{"compound": "a-HfO₂ with 6.7 F/nm²", "system": "ligand transfer F* + HI → I* + HF, which hands I to a top Hf atom (originally bonded to 5 F and 1 O), 1.19 nm² cell", "method": "r2SCAN+rVV10", "remark": "this method missed its lab check on barriers; a more strongly bound state lies off this path; one patch of a glass that a learned potential made; the barrier may be largely the molecule's release from another site; the products lie above the transition state; the saddle covers only part of the step; the surface is metastable, as it has a lower form", "maximum energy climb along the path through desorption, from any state to a later one [eV]": 0.89}